Calculated properties

crystal, space group, case, method, result
InCuGa2O4, P-6m2, -, GGA-PBE, cell length a 3.031 angstrom; lattice constant c 12.41 angstrom; ρ 6.421 g/cc; average nearest-neighbor distance ⟨d_NN⟩ 2.001 angstrom
TiCrN₂, P4/mmm, -1.2% biaxial strain in the (110) plane, r2SCAN+rVV10, net spin moment 0.62 Bohr magnetons per atom